crystal & symmetry & case & theory & remark & N(E) within ~0.2 eV of E$_{F}$ [states/eV per atom] \\
\hline
monoclinic ordered Ga$_{0.4}$Al$_{0.6}$(010) & C2/m, #12 & 8.8 Å thick layer & r²SCAN & doubtful & 0.511 \\